DFT results

DFT-PBEsol run on Ba2Zn4In3Sn in C222, Co substituting for Zn (site 2 of 3), 1 in 12 finished: DOS within ~0.4 eV of EF = 0.493 states/eV per atom, spin polarization near EF = -6.84 %, maximum atom-resolved spin moment = 1.225 μB
DFT-PBEsol run on orthorhombic IrCo6Ni5 in Immm finished: net magnetization = 1.14 μB per atom
r2SCAN+rVV10 run on monoclinic Ba2LaNbO6 in P21/c finished: calculated largest Eg near the Fermi energy = 3.602 eV, calculated energy separation between the highest filled and lowest empty states = 3.602 eV
r2SCAN+D3(BJ) run on tetragonal TaIr5Al4 in P4/mmm, Ti_{Ta} center, 1 in every 4 substituted (remark: doubtful) finished: energy of substitution = -0.29 eV